| compound | theory | remark | result |
|---|---|---|---|
| amorphous indium germanium oxide (In:Ge = 5:1 in atomic ratio) with interstitial hydrogen | DD-PBE0 | a learned potential made the glass; not checked against measurements; some of its traps are shallow in r2SCAN, and may ionise in a larger cell | σ[ε(+1/-1)] over samples, each charge at its lowest-energy site 0.17 eV |
| amorphous indium tin oxide (In:Sn = 9:1 in atomic ratio) with interstitial hydrogen | HISS | a learned potential made the glass; not checked against measurements | standard deviation σ over samples of the transition energy level ε(+1/-1), based on the energetically preferred site of each charge state, with q = -1 limited to hydride geometries 0.17 eV |